Computed values

Q: What does r²SCAN give for monoclinic Ti47CrIn16 (#8)?
A: The net spin moment is 0.0 μB/atom.

Task: estimate the r²SCAN+rVV10 result for HP3-SiS2.
Answer: net spin moment 0.0 μB/atom

Task: estimate the r²SCAN result for ZrTa2B4 (Immm).
Answer: net spin moment 0.0 μB/atom

Q: What does r²SCAN+rVV10 give for Tl2BeCl4 (P21/m)?
A: The net spin moment is 0.0 μB/atom.

Q: What does r²SCAN give for orthorhombic Y2Cu3Ga5 (#72)?
A: The net spin moment is 0.0 μB/atom.

Q: What does r²SCAN give for monoclinic Pd6Au3Ga (#11)?
A: The net spin moment is 0.0 μB/atom.

Task: estimate the r²SCAN result for triclinic PtSi3P2 (#1).
Answer: net spin moment 0.0 μB/atom

Q: What does GGA-PBEsol give for hexagonal Zr2IrAl3 (#194)?
A: The net spin moment is 0.0 μB/atom.